Computed values

According to TASK, oxygen vacancy near the a-La2O3/a-HfO2 interface (mixed Hf/La coordination (2 Hf, 2 La), 0.5 Å inside a-HfO2 from interface 1) (remark: one site in one model; shallow levels aren't counted; a lower structure may be missing) has a stable charge with the Fermi level at the VBM of amorphous La2O3 of 2 e and a stable charge with the Fermi level at the CBM of amorphous La2O3 of -2 e.